Simulation summary

Q: What does HSE06 hybrid DFT give for a H atom occupying a S lattice site (H_{S}) in ordered ZnSe0.25S0.75 (P-43m) (ordered compound, μi set to the pure elements) (remark: not checked against measurements)?
A: The formation energy with Fermi level in mid gap is 2.97 eV, the most stable charge with Fermi level in mid gap is 1 e, the formation energy with Fermi level at valence band top (charge +1) is 1.45 eV and the formation energy with Fermi level at valence band top (charge -1) is 5.89 eV.

Task: estimate the HSE06 hybrid DFT result for Ti on Ga's site in GaAlSb2 (P-4m2) (an ordered alloy) (remark: spin-orbit coupling matters here, and is left out; less sure for a partly filled d or f shell; this method missed its lab check).
Answer: transition level above valence band (0/-1) 0.71 eV and transition level below conduction band (0/-1) 0.38 eV

Q: What does r²SCAN on HSE06 geometries give for Ca on Ga's site next to Ge on Ga's site in β-Ga2O3 (C2/m) (charge +1, spin 1/2, on the Ga site with 4 O at a mean 1.84 Å and the Ga site with 6 O at a mean 2.00 Å, about C1 symmetry, nucleus: Ca with 6 O at 2.18 to 2.31 Å, part of the defect, 2.31 Å from the atom with the most spin) (remark: the isotropic part lacks core polarization)?
A: The isotropic ⁴³Ca hyperfine coupling a is 2.53 MHz and the axial ⁴³Ca hyperfine coupling b (A∥ = a + 2b) is -0.25 MHz.

Task: estimate the HSE06//r²SCAN+rVV10 result for a hydroxyl-terminated MgO(111) slab with 13.1 bridging OH per nm², modified by substituting Br for 13.1 OH per nm² (0.92 nm² surface cell) (remark: a rebuilt layer, which a real surface needn't reach).
Answer: highest occupied level of the slab's upper half (relative to vacuum) -7.79 eV and lowest unoccupied level of the slab's upper half (relative to vacuum) -2.71 eV

Task: estimate the harmonic transition-state theory on r²SCAN+rVV10//rev-vdW-DF2 result for CCHCHCHCC* → CCHCHCHC* + C* on Rh(100) (remark: the same calculation in rev-vdW-DF2 missed its lab check on barriers).
Answer: log10 of the forward rate constant in s⁻¹ (200 °C) 1.5, log10 of the forward rate constant in s⁻¹ (300 °C) 3.6, log10 of the forward rate constant in s⁻¹ (400 °C) 5.0 and log10 of the backward rate constant in s⁻¹ (300 °C, per site at unit coverages) -4.1

Q: What does RPBE on r²SCAN geometries give for Cu diffusion via vacancies in trinickel silicide (Pm-3m) (substituting for Ni, as a complex with a vacant Ni site) (remark: the same calculation in r2SCAN missed its lab check; an upper bound)?
A: The activation energy of diffusion at a fixed vacancy concentration is 0.84 eV.

Task: estimate the r²SCAN molecular dynamics result for one impact of a neutral 25 eV Ar atom on α-cristobalite SiO2(101) with 4.9 single silanols per nm², after adding 2.5 HCl per nm² (incident along the normal, on a line that passes 1.64 Å from O 0.3 Å below the top and 1.97 Å from H at the top, slab at 0 K, depths below the host's highest atom, negative above it) (remark: one trajectory, not a mean).
Answer: depth of the projectile (at 427.7 fs) -2.57 Å

Task: estimate the PBEsol on r²SCAN geometries result for Co diffusion via vacancies in aluminum (Fm-3m) (substituting for Al, as a complex with a vacant Al site) (remark: not checked against measurements).
Answer: migration barrier (in all three dimensions) 1.42 eV, top of the highest hop in which the guest moves (above the lowest guest-vacancy pair) 1.42 eV and solute-vacancy binding energy (positive if they attract) 0.01 eV

Q: What does PBEsol on rescaled r²SCAN geometries give for a freestanding 1.19-nm-thick (111)-oriented thin film of gold (Fm-3m) (5-atomic-layer slab, ordered F adsorption on the top side at a coverage of 6.8 × 10¹⁴ atoms/cm², conduction along [1-21] at 300 K) (remark: not checked against measurements)?
A: The ballistic conductance per width (Fermi level shifted by -0.2 eV) is 11.3 G₀/nm, the ballistic conductance per width (Fermi level shifted by -0.1 eV) is 10.9 G₀/nm, the ballistic conductance per width (Fermi level shifted by +0.1 eV) is 11.3 G₀/nm and the ballistic conductance per width (Fermi level shifted by +0.2 eV) is 11.2 G₀/nm.

Task: estimate the HSE06-D3(BJ) on r²SCAN+rVV10 geometries result for one C atom on free-standing graphene with a single C vacancy whose 3 rim atoms are replaced by N (at its landing site).
Answer: net spin moment 1 μB

Q: What does r2SCAN meta-GGA give for N_O-H complex near the a-Al2O3/a-InGa3Zn2O8 interface (in the amorphous InGa3Zn2O8, 0.2 Å away from interface 1) (remark: one site in one model; a nearby site is lower; a lower state of another sort isn't counted; includes a wider rearrangement of the stack; the passivant doesn't stay bonded at the defect; its depth differs with its charge; not checked against measurements)?
A: The binding energy (positive if bound) relative to a free H atom (charge +3 before and after) is 3.66 eV.

Q: What does HSE06 on r²SCAN+rVV10 geometries give for vacancy-compensated Zr-doped AlN in the layered hexagonal phase, kept flat, with 6.25% Zr and 2.08% vacancies per cation site (epitaxial constraint: wurtzite-phase (0001), biaxial strain +1%, single quasirandom configuration, Al44Zr3N48) (remark: this method missed its lab check)?
A: The computed band gap (counting any defect levels) is 3.63 eV.

Task: estimate the DFT (PBEsol) result for the band of the antisymmetric C-H stretch of CH3 bonded to Si (the lower in wavenumber of 2 such; one mode per cell) at the reacting site after the step SiMe3(NMe2) → SiMe3* + NMe2* on bare β-Si3N4(0001) (1.5 nm² cell) (remark: not checked against measurements; the product may have lower forms; rough, from few k-points).
Answer: infrared intensity (per cell, summed over both in-plane directions) 6.1 km/mol

Task: estimate the RPBE result for N diffusion along the Σ5 (001) twist grain boundary in fcc Cu (remark: the same calculation in r2SCAN missed its lab check; may depend on the cell's width).
Answer: activation energy including any defect formation (along [310]) 0.42 eV, activation energy including any defect formation (along [-130]) 0.43 eV, activation energy in the easiest direction minus the bulk's -0.44 eV and activation energy in the easiest direction minus the bulk's, plus the segregation energy -0.93 eV

Task: estimate the DFT-LDA result for an antiparallel bilayer of CdI2-type ZnBr2 on ZrSe2 in AbC BaC stacking (sites lettered from the bottom, anions in capitals, strained to a common lattice) (remark: not checked against measurements; rough, as the gap is nearly or fully closed).
Answer: energy relative to AbC AcB stacking 16.12 meV per unit cell, interlayer spacing between the facing atomic planes 3.097 Å, electrostatic potential step (vacuum above minus below) 75.5 mV, interlayer shear mode of rigid layers 11.5 cm-1 and interlayer breathing mode of rigid layers 30.2 cm-1

Q: What does transition-state theory on PBEsol with r²SCAN+rVV10's prefactor give for a bismuth adatom on ruthenium (0001) (remark: the same calculation in r2SCAN+rVV10 missed its lab check on barriers)?
A: The rate per path of hopping in the easiest direction (25 °C) is 1.6e+10 s⁻¹ and the rate per path of hopping in the easiest direction (100 °C) is 3.8e+10 s⁻¹.

Task: estimate the r²SCAN+rVV10 result for V_O point defect at the 180° DW on (010) in o-HfO2 (Pca2_1) (same tetragonal distortion in both domains, no polar-layer offset, q = +1, defect at nonpolar parent coordinates (0.25, 0.25, 0.25), 4-coordinate O site, 53 Å² of DW per defect, DW motion without O leaving its cation tetrahedron) (remark: not checked against measurements; uncorrected for its images' field, which can attract the wall).
Answer: barrier for the wall to step through the defect (easier direction) 0.052 eV, barrier for the wall to step through the defect (harder direction) 0.430 eV, highest overall climb for the wall to pass the defect (easier direction) 0.741 eV and highest overall climb for the wall to pass the defect (harder direction) 0.741 eV

Task: estimate the harmonic transition-state theory on r²SCAN+rVV10//rev-vdW-DF2 result for the reaction Co(Cp)* → Co(cyclo[CCHCHCHCH])* + H* on Co(0001) (remark: the same calculation in rev-vdW-DF2 missed its lab check on barriers; an adsorbate's ring lies on the surface, and has nearly left its metal).
Answer: log10 of the backward rate constant in s⁻¹ (300 °C, per site at unit coverages) 6.3

Task: estimate the PBEsol on rescaled r²SCAN geometries result for a P interstitial defect (P_{i}) in titanium disilicide (Cmcm) (minimum-energy position, for PH3 decomposing to dissolved P and free H2) (remark: not checked against measurements; the lowest interstitial has a host atom off its site, which may take a high barrier to reach; in the undisturbed crystal it would dissolve less, bind to vacancies more strongly and perhaps move faster).
Answer: solution energy (without zero-point energy) 4.28 eV and solution energy (with zero-point energy from r2SCAN) 4.09 eV

Task: estimate the HSE06 hybrid DFT result for a K atom occupying an Al lattice site (K_{Al}) in ordered AlSb0.5As0.5 (P-4m2) (alloy with an ordered atomic arrangement) (remark: a further charge may be stable).
Answer: highest stable charge 1 e and lowest stable charge -2 e

Task: estimate the RPBE//rev-vdW-DF2 result for SiI3CH3(ads) → SiI2CH3(ads) + I(ads) on Si-terminated Mo5Si3(110) (remark: not checked against measurements).
Answer: reaction energy (each species adsorbed separately) -1.24 eV

Task: estimate the transition-state theory with Eckart tunneling on PW6B95-D3(BJ)//ωB97X-D3(BJ) result for the gas-phase ligand exchange Ni(Me-amd)2 + SiH2Cl2 → Ni(Me-amd)Cl + SiH2ClN(C(CH3)(NCH3))(CH3) (Me-amd: N,N'-dimethylacetamidinate) (remark: not checked against measurements; spin-contaminated; part of the path wasn't followed, so the barrier may be higher; needs a change of spin, so may be far slower; overstated, as the saddle lies below the reactants).
Answer: log10 of the rate constant in cm³ molecule⁻¹ s⁻¹ (100 °C, singlet path, high-pressure limit) -12.4, log10 of the rate constant in cm³ molecule⁻¹ s⁻¹ (200 °C, singlet path, high-pressure limit) -13.1, log10 of the rate constant in cm³ molecule⁻¹ s⁻¹ (300 °C, singlet path, high-pressure limit) -13.4 and log10 of the rate constant in cm³ molecule⁻¹ s⁻¹ (400 °C, singlet path, high-pressure limit) -13.6

Q: What does r²SCAN with HSE06 band edges give for Mn on Ta's site in ferroelectric LiTaO3 (R3c) (remark: less sure for a partly filled d or f shell; the host's gap is unsure; this method missed its lab check)?
A: The transition level above valence band (-1/-2) is 3.39 eV, the transition level below conduction band (-1/-2) is 2.05 eV, the transition level above valence band (-2/-3) is 3.80 eV and the transition level below conduction band (-2/-3) is 1.64 eV.

Task: estimate the r2SCAN meta-GGA result for P-site O impurity at the Lomer edge dislocation with Ga core in gallium phosphide (F-43m) (Burgers vector 1/2⟨110⟩, line along ⟨110⟩, glide plane (001), core structure: 5/7 ring, one defect per 15.4 Å of line) (remark: this method missed its lab check in Si; includes the potential of a charged line, which depends on the cell; the crystal between the cell's cores is strongly sheared).
Answer: binding energy to the dislocation (positive if they attract, charge +1) 1.88 eV